First-principles data

With r2SCAN meta-GGA, we obtain for CeZnIn in P63/mmc a mean Bader basin volume (Ce) of 23.7 Å³, a mean Bader basin volume (Zn) of 21.5 Å³ and a mean Bader basin volume (In) of 29.4 Å³.
With r2SCAN meta-GGA, we obtain for BiAsO4 in Pmn21 a mean Bader basin volume (Bi) of 18.2 Å³, a mean Bader basin volume (As) of 7.9 Å³ and a mean Bader basin volume (O) of 15.4 Å³.
With r2SCAN+rVV10, we obtain for La3GaTe6 in Cmc21 a mean Bader basin volume (La) of 23.9 Å³, a mean Bader basin volume (Ga) of 18.5 Å³ and a mean Bader basin volume (Te) of 44.5 Å³.
With r2SCAN meta-GGA, we obtain for CaCoAuP in P4/nmm a mean Bader basin volume (Ca) of 13.4 Å³, a mean Bader basin volume (Co) of 11.8 Å³, a mean Bader basin volume (Au) of 25.2 Å³ and a mean Bader basin volume (P) of 21.9 Å³.
Calculations on LiFeP3O9 in P212121 with r2SCAN+U yield a mean Bader basin volume (Li) of 3.1 Å³, a mean Bader basin volume (Fe) of 9.6 Å³, a mean Bader basin volume (P) of 2.9 Å³ and a mean Bader basin volume (O) of 15.2 Å³.
Calculations on C8H9NO4S in P-1 with r2SCAN+rVV10 yield a mean Bader basin volume (C) of 10.0 Å³, a mean Bader basin volume (H) of 5.4 Å³, a mean Bader basin volume (O) of 17.7 Å³, a mean Bader basin volume (N) of 13.4 Å³ and a mean Bader basin volume (S) of 5.5 Å³.
With r2SCAN meta-GGA, we obtain for Ag2HgOCl2 in Cmc21 a mean Bader basin volume (Ag) of 21.9 Å³, a mean Bader basin volume (Hg) of 23.6 Å³, a mean Bader basin volume (O) of 13.1 Å³ and a mean Bader basin volume (Cl) of 26.9 Å³.
Calculations on CoRhGaAl in F-43m with r2SCAN meta-GGA yield a mean Bader basin volume (Co) of 13.7 Å³, a mean Bader basin volume (Rh) of 20.1 Å³, a mean Bader basin volume (Ga) of 11.4 Å³ and a mean Bader basin volume (Al) of 5.3 Å³.
With r2SCAN+U, we obtain for TiVO3 in R-3 a mean Bader basin volume (Ti) of 7.0 Å³, a mean Bader basin volume (V) of 9.3 Å³ and a mean Bader basin volume (O) of 12.0 Å³.
With r2SCAN+rVV10, we obtain for C16H8F3NS3 in P-1 a mean Bader basin volume (C) of 10.0 Å³, a mean Bader basin volume (H) of 6.5 Å³, a mean Bader basin volume (N) of 15.2 Å³, a mean Bader basin volume (S) of 24.9 Å³ and a mean Bader basin volume (F) of 15.2 Å³.
With r2SCAN meta-GGA, we obtain for ScCo2Ga3 in Cmcm a mean Bader basin volume (Sc) of 11.8 Å³, a mean Bader basin volume (Co) of 14.2 Å³ and a mean Bader basin volume (Ga) of 15.8 Å³.
Calculations on LaAg3Au in I4mm with r2SCAN meta-GGA yield a mean Bader basin volume (La) of 23.0 Å³, a mean Bader basin volume (Ag) of 21.1 Å³ and a mean Bader basin volume (Au) of 25.0 Å³.
With r2SCAN meta-GGA, we obtain for WMoNiB2 in Imm2 a mean Bader basin volume (W) of 12.9 Å³, a mean Bader basin volume (Mo) of 12.2 Å³, a mean Bader basin volume (Ni) of 9.9 Å³ and a mean Bader basin volume (B) of 8.0 Å³.
Calculations on TlPbSnBr6 in P-31c with r2SCAN+rVV10 yield a mean Bader basin volume (Tl) of 32.4 Å³, a mean Bader basin volume (Pb) of 25.7 Å³, a mean Bader basin volume (Sn) of 18.7 Å³ and a mean Bader basin volume (Br) of 40.7 Å³.
Calculations on BaMg3Pt2 in C2/m with r2SCAN meta-GGA yield a mean Bader basin volume (Ba) of 27.1 Å³, a mean Bader basin volume (Mg) of 7.7 Å³ and a mean Bader basin volume (Pt) of 43.2 Å³.
Calculations on KAg3ZrS4 in P-43m with r2SCAN+rVV10 yield a mean Bader basin volume (K) of 23.1 Å³, a mean Bader basin volume (Ag) of 25.0 Å³, a mean Bader basin volume (Zr) of 13.7 Å³ and a mean Bader basin volume (S) of 32.0 Å³.
With r2SCAN meta-GGA, we obtain for Tl2PbSnF6 in P1 a mean Bader basin volume (Tl) of 31.2 Å³, a mean Bader basin volume (Pb) of 24.9 Å³, a mean Bader basin volume (Sn) of 23.5 Å³ and a mean Bader basin volume (F) of 15.1 Å³.
With r2SCAN meta-GGA, we obtain for NbS in Pnma a mean Bader basin volume (Nb) of 13.7 Å³ and a mean Bader basin volume (S) of 18.4 Å³.
Calculations on Sc8GeAs3Se4 in R-3m with r2SCAN meta-GGA yield a mean Bader basin volume (Sc) of 11.3 Å³, a mean Bader basin volume (Ge) of 30.0 Å³, a mean Bader basin volume (As) of 29.9 Å³ and a mean Bader basin volume (Se) of 29.8 Å³.
With r2SCAN meta-GGA, we obtain for Zr12IrIn3 in P4/mmm a mean Bader basin volume (Zr) of 19.3 Å³, a mean Bader basin volume (Ir) of 28.9 Å³ and a mean Bader basin volume (In) of 29.0 Å³.
Calculations on NpB2 in P6/mmm with r2SCAN meta-GGA yield a mean Bader basin volume (Np) of 17.1 Å³ and a mean Bader basin volume (B) of 8.8 Å³.
With r2SCAN meta-GGA, we obtain for Ti4PS5 in C2/m a mean Bader basin volume (Ti) of 9.2 Å³, a mean Bader basin volume (P) of 20.9 Å³ and a mean Bader basin volume (S) of 24.2 Å³.
Calculations on C23H34O3 in P1 with r2SCAN+rVV10 yield a mean Bader basin volume (C) of 8.2 Å³, a mean Bader basin volume (H) of 6.6 Å³ and a mean Bader basin volume (O) of 16.0 Å³.
Calculations on ScNi15Al4 in P4/mmm with r2SCAN meta-GGA yield a mean Bader basin volume (Sc) of 9.1 Å³, a mean Bader basin volume (Ni) of 13.0 Å³ and a mean Bader basin volume (Al) of 5.1 Å³.